r²SCAN on HSE06 geometries predicts that Hg at the Hf position in monoclinic HfO₂ (charge -1, spin 1/2, about C1 symmetry, nucleus: O with 2 Hf at 2.06 to 2.08 Å and 1 Hg at 2.21 Å, with the most spin) has a ¹⁷O quadrupole coupling constant of -6.64 MHz and a N↑ − N↓ in the atom's Voronoi cell of 0.311 electrons.